We ran r2SCAN on the (100) ordered W0.8Mo0.2 surface (space group #87) and found that its surface energy is 3.78 J/m².
We ran r2SCAN on the (221) RuO2 surface (space group #60) and found that its surface energy is 1.50 J/m².
When the (111) Zr3Ir4Zn surface (space group #229) is calculated with r2SCAN, the surface energy is 1.75 J/m².
When the (021) surface of Ti2MnNiSi2 (space group Pmn21) is calculated with r2SCAN+rVV10, the surface energy is 2.64 J/m².
We ran r2SCAN on the (21-31) TaCoB surface (space group #189) and found that its surface energy is 3.39 J/m².
When the (100) TaOs8C surface (space group #63) is calculated with r2SCAN, the surface energy is 2.88 J/m².
We ran r2SCAN on the (11-23) Sr3Sc2O6 surface (space group #167) and found that its surface energy is 1.30 J/m².
We ran r2SCAN on the (110) BaZrO3 surface (space group #140) and found that its surface energy is 1.20 J/m².
We ran r2SCAN on the (01-15) YFe3 surface (space group #166) and found that its surface energy is 1.75 J/m².
We ran r2SCAN on the (110) surface of inverse spinel Mg2TiO4 (space group Imma) and found that its surface energy is 1.15 J/m².
We ran r2SCAN on the (0001) surface of Na2SiH6 (space group P-3m1) and found that its surface energy is 0.18 J/m².
We ran r2SCAN on the (130) surface of NaSbO3 (space group Cmcm) and found that its surface energy is 1.03 J/m².